Simulation summary

CuIn3Sb2Te2 (P-4m2); Boltzmann equation in r²SCAN+rVV10; share of the lattice thermal conductivity that is tunnelling between modes at 300 K by the Boltzmann equation in r2SCAN: 1.07 %; ratio of the best direction's lattice thermal conductivity to the worst's at 300 K by the Boltzmann equation in r2SCAN: 1.29; lattice thermal conductivity in its worst direction at 300 K by the Boltzmann equation in r2SCAN: 5.83 W/(m K); mean width of the phonons, as a share of their frequency, at 300 K by the Boltzmann equation in r2SCAN: 1.36 %; mean lattice thermal conductivity at 300 K by the Boltzmann equation in r2SCAN: 6.97 W/(m K)
Bi2Se3 (R-3m); Boltzmann equation in r²SCAN+rVV10; share of the lattice thermal conductivity that is tunnelling between modes at 300 K by the Boltzmann equation in r2SCAN: 7.00 %; ratio of the best direction's lattice thermal conductivity to the worst's at 300 K by the Boltzmann equation in r2SCAN: 3.34; lattice thermal conductivity in its worst direction at 300 K by the Boltzmann equation in r2SCAN: 0.80 W/(m K); mean width of the phonons, as a share of their frequency, at 300 K by the Boltzmann equation in r2SCAN: 3.60 %; mean lattice thermal conductivity in r2SCAN with dispersion forces at 300 K: 2.04 W/(m K); vs experiment: thermal conductivity = 0.024 W/(cm K) (298 K, lattice part)
ScAl2CON (R-3m); Boltzmann equation in r²SCAN; share of the lattice thermal conductivity that is tunnelling between modes at 300 K by the Boltzmann equation in r2SCAN: 1.23 %; ratio of the lattice thermal conductivity in r2SCAN at 300 K in the best direction to that in the worst: 1.52; lattice thermal conductivity in r2SCAN at 300 K in the worst direction: 21.4 W/(m K); mean width of the phonons, as a share of their frequency, in r2SCAN at 300 K: 0.9 %; mean lattice thermal conductivity at 300 K by the Boltzmann equation in r2SCAN: 28.77 W/(m K)
ordered InSb0.5P0.5 (I-42d); Boltzmann equation in r²SCAN; share of the lattice thermal conductivity that is tunnelling between modes at 300 K by the Boltzmann equation in r2SCAN: 0.78 %; ratio of the best direction's lattice thermal conductivity to the worst's at 300 K by the Boltzmann equation in r2SCAN: 1.04; lattice thermal conductivity in its worst direction at 300 K by the Boltzmann equation in r2SCAN: 13.51 W/(m K); mean width of the phonons, as a share of their frequency, at 300 K by the Boltzmann equation in r2SCAN: 0.61 %; mean lattice thermal conductivity at 300 K by the Boltzmann equation in r2SCAN: 13.90 W/(m K)
MgSnAsP (I212121); Boltzmann equation in r²SCAN; share of the lattice thermal conductivity that is tunnelling between modes at 300 K by the Boltzmann equation in r2SCAN: 0.58 %; ratio of the best direction's lattice thermal conductivity to the worst's at 300 K by the Boltzmann equation in r2SCAN: 1.08; lattice thermal conductivity in its worst direction at 300 K by the Boltzmann equation in r2SCAN: 12.85 W/(m K); mean width of the phonons, as a share of their frequency, at 300 K by the Boltzmann equation in r2SCAN: 0.79 %; mean lattice thermal conductivity in r2SCAN at 300 K: 13.4 W/(m K)
Tl2Cu2HfS4 (C2/m); Boltzmann equation in r²SCAN; share of the lattice thermal conductivity that is tunnelling between modes at 300 K by the Boltzmann equation in r2SCAN: 20.68 %; ratio of the best direction's lattice thermal conductivity to the worst's at 300 K by the Boltzmann equation in r2SCAN: 3.04; lattice thermal conductivity in its worst direction at 300 K by the Boltzmann equation in r2SCAN: 0.41 W/(m K); mean width of the phonons, as a share of their frequency, at 300 K by the Boltzmann equation in r2SCAN: 5.79 %; mean lattice thermal conductivity at 300 K by the Boltzmann equation in r2SCAN: 0.83 W/(m K)
Zn2SnGeP4 (I-4); Boltzmann equation in r²SCAN; share of the lattice thermal conductivity that is tunnelling between modes at 300 K by the Boltzmann equation in r2SCAN: 0.24 %; ratio of the best direction's lattice thermal conductivity to the worst's at 300 K by the Boltzmann equation in r2SCAN: 1.02; lattice thermal conductivity in its worst direction at 300 K by the Boltzmann equation in r2SCAN: 32.04 W/(m K); mean width of the phonons, as a share of their frequency, at 300 K by the Boltzmann equation in r2SCAN: 0.63 %; mean lattice thermal conductivity at 300 K by the Boltzmann equation in r2SCAN: 32.53 W/(m K)
OsGe (P213); Boltzmann equation in r²SCAN; share of the lattice thermal conductivity that is tunnelling between modes at 300 K by the Boltzmann equation in r2SCAN: 0.96 %; ratio of the best direction's lattice thermal conductivity to the worst's at 300 K by the Boltzmann equation in r2SCAN: 1.00; lattice thermal conductivity in its worst direction at 300 K by the Boltzmann equation in r2SCAN: 9.03 W/(m K); mean width of the phonons, as a share of their frequency, at 300 K by the Boltzmann equation in r2SCAN: 0.70 %; mean lattice thermal conductivity in r2SCAN at 300 K: 9.03 W/(m K)
Y4NiMn3O12 (P-1); Boltzmann equation in r²SCAN; share of the lattice thermal conductivity that is tunnelling between modes at 300 K by the Boltzmann equation in r2SCAN: 9.83 %; mean width of the phonons, as a share of their frequency, at 300 K by the Boltzmann equation in r2SCAN: 1.93 %
Sr2P2Se6 (P21/c); Boltzmann equation in r²SCAN+rVV10; share of the lattice thermal conductivity that is tunnelling between modes at 300 K by the Boltzmann equation in r2SCAN: 10.90 %; ratio of the best direction's lattice thermal conductivity to the worst's at 300 K by the Boltzmann equation in r2SCAN: 1.31; lattice thermal conductivity in its worst direction at 300 K by the Boltzmann equation in r2SCAN: 1.20 W/(m K); mean width of the phonons, as a share of their frequency, at 300 K by the Boltzmann equation in r2SCAN: 1.84 %; mean lattice thermal conductivity in r2SCAN with dispersion forces at 300 K: 1.33 W/(m K)
Ce5Nb2O12 (C2/m); Boltzmann equation in r²SCAN; share of the lattice thermal conductivity that is tunnelling between modes at 300 K by the Boltzmann equation in r2SCAN: 6.64 %; mean width of the phonons, as a share of their frequency, at 300 K by the Boltzmann equation in r2SCAN: 1.96 %
PbLa2S4 (I-42d); Boltzmann equation in r²SCAN; share of the lattice thermal conductivity that is tunnelling between modes at 300 K by the Boltzmann equation in r2SCAN: 36.55 %; ratio of the best direction's lattice thermal conductivity to the worst's at 300 K by the Boltzmann equation in r2SCAN: 1.07; lattice thermal conductivity in its worst direction at 300 K by the Boltzmann equation in r2SCAN: 0.78 W/(m K); mean width of the phonons, as a share of their frequency, at 300 K by the Boltzmann equation in r2SCAN: 5.13 %; mean lattice thermal conductivity at 300 K by the Boltzmann equation in r2SCAN: 0.81 W/(m K)